DFT results

The nitrogen-carbon pair (N_Si–C_i) in Si (silicon) (charge -1) was studied in DFT (r2SCAN) (remark: such values missed their lab check; one k-point can split like atoms by about 0.3 eV; the frozen core may make Si's shifts 10 to 20% too large), where its initial-state Si 2p binding-energy shift from the perfect crystal (one atom 1.0 Å from the defect's centre) equals 0.02 eV, its initial-state Si 2p binding-energy shift from the perfect crystal (one atom 2.5 Å from the defect's centre) equals 0.40 eV, its initial-state Si 2p binding-energy shift from the perfect crystal (one atom 2.7 Å from the defect's centre) equals 0.28 eV, its initial-state Si 2p binding-energy shift from the perfect crystal (one atom 2.8 Å from the defect's centre) equals 0.27 eV, its initial-state Si 2p binding-energy shift from the perfect crystal (one atom 2.9 Å from the defect's centre) equals 0.25 eV and its initial-state Si 2p binding-energy shift from the perfect crystal (one atom 3.0 Å from the defect's centre) equals 0.19 eV. Within DFT (r2SCAN), the carbon-nitrogen pair (C_i–N_i) in 4H-silicon carbide (P6_3mc, no. 186) (4H polytype, charge -1, on the C site with 4 Si at 1.89 Å) (remark: such values missed their lab check; the frozen core may make Si's shifts 10 to 20% too large) is found to have an initial-state Si 2p binding-energy shift from the perfect crystal (one atom 3.3 Å from the defect's centre) of -0.71 eV.